First-principles data

LAK on r²SCAN geometries gives an O atom (neighbours Ga at 1.85 Å (which has 4 O), In at 2.14 Å (5 O), In at 2.18 Å (5 O); 2.61 Å from the defect) at an O vacancy (charge 0; the missing O was bonded to 3 In and 1 Ga; nearest metals In at 1.5 Å, In at 2.4 Å, Ga at 2.5 Å, In at 2.6 Å and In at 2.8 Å) in amorphous In-Ga oxide (In:Ga = 3:1) (remark: such values missed their lab check; a learned potential made the glass; it may ionize in a larger cell; includes a lasting rearrangement of the glass) a C_Q(¹⁷O) of 4.64 MHz and an electric field gradient asymmetry parameter of 0.41.

DFT-r2SCAN predicts that an O atom (bonded to 4 In; 2.78 Å from the defect) at an O vacancy holding one H (charge +1; as H on metal; the missing O was bonded to 3 In and 1 Zn; nearest metals In at 2.1 Å, In at 2.2 Å, In at 2.6 Å, Zn at 3.3 Å and In at 3.4 Å) in In-Zn-O in the amorphous phase (In:Zn at. ratio 5:1) (remark: such values missed their lab check; a learned potential made the glass) has a C_Q(¹⁷O) of -2.43 MHz and an electric field gradient asymmetry parameter of 0.54.

DFT-r2SCAN predicts that an O atom (bonded to 4 Zn; 2.62 Å from the defect) at interstitial H (charge -1; as H on metal; nearest metals Zn at 1.6 Å, In at 1.9 Å, Zn at 2.2 Å, Zn at 3.1 Å and In at 3.2 Å) in amorphous In-Zn oxide (In:Zn = 1:5) (remark: such values missed their lab check; a learned potential made the glass; usually not the lowest form at this charge; includes a lasting rearrangement of the glass; the sign means little, as η is near 1) has a C_Q(¹⁷O) of -2.42 MHz and an electric field gradient asymmetry parameter of 0.94.

DFT-r2SCAN gives an O atom (bonded to 1 In and 2 Ga; 3.49 Å from the defect) at interstitial H (charge -1; as a hydroxyl; nearest metals Ga at 2.3 Å, Ga at 2.6 Å, In at 2.6 Å, Ga at 2.7 Å and In at 2.7 Å) in In-Ga-O in the amorphous phase (In:Ga at. ratio 1:1) (remark: such values missed their lab check; a learned potential made the glass; metals trap two of the electrons, and in HSE06 such forms are almost never as stable as charge +1; includes a lasting rearrangement of the glass) a C_Q(¹⁷O) of 4.27 MHz and an electric field gradient asymmetry parameter of 0.40.

DFT-r2SCAN predicts that an O atom (bonded to 1 In, 1 Ga and 1 Zn at 1.83 to 2.25 Å) in amorphous In-Ga-Zn oxide (In:Ga:Zn = 3:2:1) (defect-free, quenched sample 4) (remark: such values missed their lab check; a learned potential made the glass) has a C_Q(¹⁷O) of 5.19 MHz and an electric field gradient asymmetry parameter of 0.51.

DFT-r2SCAN gives an O atom (bonded to 2 In, 1 Ga and 1 Zn; to 3 In and 1 Ga without the defect; 2.74 Å from the defect) at interstitial H (charge -1; as H on metal; nearest metals In at 1.9 Å, In at 2.1 Å, Ga at 2.3 Å, Ga at 2.6 Å and In at 2.8 Å) in amorphous In-Ga-Zn oxide (In:Ga:Zn = 10:1:1) (remark: such values missed their lab check; a learned potential made the glass; usually not the lowest form at this charge; the sign means little, as η is near 1) a C_Q(¹⁷O) of 1.93 MHz and an electric field gradient asymmetry parameter of 0.96.

HSE06 on r²SCAN geometries gives an O atom (bonded to 3 In and 1 Zn; to 4 In and 1 Zn without the defect; 3.67 Å from the defect) at interstitial H (charge +1; as a hydroxyl; nearest metals Ga at 2.3 Å, In at 2.7 Å, In at 2.7 Å, In at 2.9 Å and In at 2.9 Å) in a-In–Ga–Zn–O with cation ratio In:Ga:Zn = 3:1:2 (remark: such values missed their lab check; a learned potential made the glass; includes a lasting rearrangement of the glass) a C_Q(¹⁷O) of 2.61 MHz.

HSE06 on r²SCAN geometries predicts that an O atom (bonded to 1 In and 2 Ga at 1.84 to 2.21 Å) in amorphous In-Ga oxide (In:Ga = 1:5) (defect-free, quenched sample 6) (remark: such values missed their lab check; a learned potential made the glass) has a C_Q(¹⁷O) of 6.48 MHz.